[r²SCAN] S substituting for Ru at the Σ5 (310)[001] symmetric tilt grain boundary in CsCl-type RuAl, 3.55 solute atoms per nm² (remark: the solute changed the boundary's structure): min. S-Al interatomic distance, d_min = 2.25 Å, min. S-Ru interatomic distance, d_min = 2.27 Å, expansion normal to the boundary relative to the clean boundary = 0.20 Å